| Formula | Space group | Case | Method | Result |
|---|---|---|---|---|
| LaInO3 | P63/mmc | at 4 GPa | PBEsol | frequency of the lowest Γ-point optical mode (negative values denote imaginary frequencies) 69.40 cm-1 |
| YZn2 | P-62m | - | HSE06 | frequency of the lowest Γ-point optical mode (negative values denote imaginary frequencies) 91.14 cm-1 |
| TiPd2In | Fm-3m | - | GAM | frequency of the lowest Γ-point optical mode (negative values denote imaginary frequencies) 120.0 cm-1 |
| SrCaPt3Zn | R3m | -0.75% uniaxial strain along [1-100] | r²SCAN | frequency of the lowest Γ-point optical mode (negative values denote imaginary frequencies) 74.42 cm-1 |
| Sr2Au | Pnnm | -1.2% (010) biaxial strain | r²SCAN | frequency of the lowest Γ-point optical mode (negative values denote imaginary frequencies) 41.03 cm-1 |
| LiLuPtSn | F-43m | - | PBEsol | frequency of the lowest Γ-point optical mode (negative values denote imaginary frequencies) 124.5 cm-1; ε_∞ (isotropic average) 19.01; orientationally averaged refractive index in the long-wavelength limit 4.361; extraordinary minus ordinary refractive index 0.000 |
| NbIrCo | P63/mmc | - | PET-OMat-S (machine-learned potential) | frequency of the lowest Γ-point optical mode (negative values denote imaginary frequencies) 103.1 cm-1 |
| CaCdZn2S4 | Amm2 | -0.75% uniaxial strain along [100] | r²SCAN | frequency of the lowest Γ-point optical mode (negative values denote imaginary frequencies) 47.26 cm-1; ε_∞ (isotropic average) 5.019; orientationally averaged refractive index in the long-wavelength limit 2.240 |